formula	symmetry	case	theory	result
ZnAlON	P3m1	-	DD-r2SCANH with spin-orbit coupling	difference between the lowest direct and fundamental band gaps (E_dir − E_g) in DD-r2SCANH 0.00 eV
HfTaNi	P4/mbm	-	r2SCAN meta-GGA	r2SCAN full-QHA average linear CTE at 300 K 8.9 ×10⁻⁶ K⁻¹; percentage of the positive CTE contribution offset by negative-Grüneisen modes at 300 K (r2SCAN) 0.00 %; thermal stress coefficient on Si (CTE from r2SCAN) 1.19 MPa/K
CdSbP	P41212	temperature: 600, bands: hse06, carriers: electrons, doping: 19	r2SCAN's bands fitted to HSE06's (with spin-orbit coupling)	energy gap E_g of the band structure used, at the HSE06+SOC level 1.11 eV
Ca2LaNdO4	Imma	-	r2SCAN meta-GGA	bulk modulus 126 GPa